- SmCoB₅O₁₀ (P2₁/c): r2SCAN+U electrons per atom (filled shells, Sm 5d) 1.1, band centre from the valence band top (filled shells, Sm 5d) -3.52 eV, electrons per atom (filled shells, Co 3d) 7.2, band centre from the valence band top (filled shells, Co 3d) -2.38 eV, electrons per atom (filled shells, B 2p) 1.1, band centre from the valence band top (filled shells, B 2p) -5.83 eV
- AgAsO₂ (C2): r²SCAN bulk over shear modulus 2.85, longitudinal sound speed 3.64 km/s, transverse sound speed 1.78 km/s, mean sound speed 2.00 km/s, Debye temperature 233 K, minimum lattice thermal conductivity 0.61 W/(m K)
- MgNb₂Co₃Bi₃ intermetallic (Cc): r²SCAN elastic constant (C44) 74.9 GPa, elastic constant (C55) 75.1 GPa, elastic constant (C66) 66.7 GPa, elastic constant (C15) -13.2 GPa, elastic constant (C25) 13.2 GPa, elastic constant (C35) -1.2 GPa
- La₈Ge₅As (I4̄): r²SCAN elastic constant (C11) 99.2 GPa, elastic constant (C12) 32.3 GPa, elastic constant (C13) 31.4 GPa, elastic constant (C33) 97.4 GPa, elastic constant (C44) 25.4 GPa, elastic constant (C66) 25.6 GPa